DFT results

Formula, Case, Theory, Distance from Mo to O (the 7th nearest O) [Å], Stretching force constant between Mo and O (the 7th nearest O) [eV/Å²]
monoclinic hafnia, "Mo replacing Hf, defect charge of +2", HSE06, 2.27, -3.6